At the HSE06 level, BaSnPbO$_{3}$ (Cc) (remark: doubtful: it includes the strain energy of another functional's geometry) shows an energy of mixing ΔE$_{mix}$ (reference states: BaSn$_{2}$O$_{3}$ and BaPb$_{2}$O$_{3}$, both in space group C2/c) of -12.71 meV atom⁻¹.